DFT results

rock-salt lanthanum arsenide (Fm-3m) by r2SCAN+rVV10 => vibrational free energy at 50 K 22 meV atom⁻¹, vibrational free energy at 100 K 17 meV atom⁻¹, vibrational free energy at 200 K -6 meV atom⁻¹, vibrational free energy at 298 K -42 meV atom⁻¹, vibrational free energy at 600 K -194 meV atom⁻¹, vibrational free energy at 1000 K -457 meV atom⁻¹
MnVF6 (P-1) by r2SCAN+U => vibrational free energy at 50 K 52 meV atom⁻¹, vibrational free energy at 100 K 49 meV atom⁻¹, vibrational free energy at 200 K 37 meV atom⁻¹, vibrational free energy at 298 K 15 meV atom⁻¹, vibrational free energy at 600 K -90 meV atom⁻¹, vibrational free energy at 1000 K -286 meV atom⁻¹
alpha-zirconium tetrafluoride by DFT-r2SCAN => vibrational free energy at 50 K 57 meV atom⁻¹, vibrational free energy at 100 K 55 meV atom⁻¹, vibrational free energy at 200 K 46 meV atom⁻¹, vibrational free energy at 298 K 29 meV atom⁻¹, vibrational free energy at 600 K -63 meV atom⁻¹, vibrational free energy at 1000 K -242 meV atom⁻¹
FeTiSbO6 (P42nm) by r2SCAN+U => vibrational free energy at 50 K 73 meV atom⁻¹, vibrational free energy at 100 K 72 meV atom⁻¹, vibrational free energy at 200 K 65 meV atom⁻¹, vibrational free energy at 298 K 52 meV atom⁻¹, vibrational free energy at 600 K -24 meV atom⁻¹, vibrational free energy at 1000 K -179 meV atom⁻¹
awaruite (FeNi3) by DFT-r2SCAN => vibrational free energy at 50 K 39 meV atom⁻¹, vibrational free energy at 100 K 38 meV atom⁻¹, vibrational free energy at 200 K 25 meV atom⁻¹, vibrational free energy at 298 K 3 meV atom⁻¹, vibrational free energy at 600 K -109 meV atom⁻¹, vibrational free energy at 1000 K -315 meV atom⁻¹
LaNiO2 (P4/mmm) by r2SCAN+U => vibrational free energy at 50 K 46 meV atom⁻¹, vibrational free energy at 100 K 44 meV atom⁻¹, vibrational free energy at 200 K 30 meV atom⁻¹, vibrational free energy at 298 K 7 meV atom⁻¹, vibrational free energy at 600 K -103 meV atom⁻¹, vibrational free energy at 1000 K -307 meV atom⁻¹
Co(NH3)2Cl2 (C2/m) by r2SCAN+U+rVV10 => vibrational free energy at 50 K 200 meV atom⁻¹, vibrational free energy at 100 K 198 meV atom⁻¹, vibrational free energy at 200 K 188 meV atom⁻¹, vibrational free energy at 298 K 173 meV atom⁻¹, vibrational free energy at 600 K 101 meV atom⁻¹, vibrational free energy at 1000 K -36 meV atom⁻¹
BaBeF4 (Pnma) by DFT-r2SCAN => vibrational free energy at 50 K 61 meV atom⁻¹, vibrational free energy at 100 K 58 meV atom⁻¹, vibrational free energy at 200 K 43 meV atom⁻¹, vibrational free energy at 298 K 21 meV atom⁻¹, vibrational free energy at 600 K -84 meV atom⁻¹, vibrational free energy at 1000 K -279 meV atom⁻¹
cesium heptafluorotungstate(VI) (CsWF7) (Pa-3) by DFT-r2SCAN => vibrational free energy at 50 K 53 meV atom⁻¹, vibrational free energy at 100 K 48 meV atom⁻¹, vibrational free energy at 200 K 29 meV atom⁻¹, vibrational free energy at 298 K 2 meV atom⁻¹, vibrational free energy at 600 K -119 meV atom⁻¹, vibrational free energy at 1000 K -336 meV atom⁻¹
Mg2BN2Cl (Pbca) by DFT-r2SCAN => vibrational free energy at 50 K 83 meV atom⁻¹, vibrational free energy at 100 K 82 meV atom⁻¹, vibrational free energy at 200 K 73 meV atom⁻¹, vibrational free energy at 298 K 56 meV atom⁻¹, vibrational free energy at 600 K -27 meV atom⁻¹, vibrational free energy at 1000 K -190 meV atom⁻¹
CrV4S8 (P63/mmc) by DFT-r2SCAN => vibrational free energy at 50 K 53 meV atom⁻¹, vibrational free energy at 100 K 51 meV atom⁻¹, vibrational free energy at 200 K 42 meV atom⁻¹, vibrational free energy at 298 K 25 meV atom⁻¹, vibrational free energy at 600 K -68 meV atom⁻¹, vibrational free energy at 1000 K -249 meV atom⁻¹
CuSbS3 (R-3) by r2SCAN+rVV10 => vibrational free energy at 50 K 39 meV atom⁻¹, vibrational free energy at 100 K 36 meV atom⁻¹, vibrational free energy at 200 K 20 meV atom⁻¹, vibrational free energy at 298 K -6 meV atom⁻¹, vibrational free energy at 600 K -126 meV atom⁻¹, vibrational free energy at 1000 K -345 meV atom⁻¹
In3ZrF7 (P1) by r2SCAN+rVV10 => vibrational free energy at 50 K 34 meV atom⁻¹, vibrational free energy at 100 K 28 meV atom⁻¹, vibrational free energy at 200 K 5 meV atom⁻¹, vibrational free energy at 298 K -28 meV atom⁻¹, vibrational free energy at 600 K -172 meV atom⁻¹, vibrational free energy at 1000 K -420 meV atom⁻¹
MgSiS3 (P21/m) by r2SCAN+rVV10 => vibrational free energy at 50 K 51 meV atom⁻¹, vibrational free energy at 100 K 48 meV atom⁻¹, vibrational free energy at 200 K 36 meV atom⁻¹, vibrational free energy at 298 K 15 meV atom⁻¹, vibrational free energy at 600 K -89 meV atom⁻¹, vibrational free energy at 1000 K -284 meV atom⁻¹
Ba2Cd(BO3)2 (C2/m) by DFT-r2SCAN => vibrational free energy at 50 K 80 meV atom⁻¹, vibrational free energy at 100 K 77 meV atom⁻¹, vibrational free energy at 200 K 65 meV atom⁻¹, vibrational free energy at 298 K 46 meV atom⁻¹, vibrational free energy at 600 K -47 meV atom⁻¹, vibrational free energy at 1000 K -223 meV atom⁻¹
Ba2SrSi6O12N2 (P-3) by DFT-r2SCAN => vibrational free energy at 50 K 90 meV atom⁻¹, vibrational free energy at 100 K 88 meV atom⁻¹, vibrational free energy at 200 K 80 meV atom⁻¹, vibrational free energy at 298 K 65 meV atom⁻¹, vibrational free energy at 600 K -12 meV atom⁻¹, vibrational free energy at 1000 K -165 meV atom⁻¹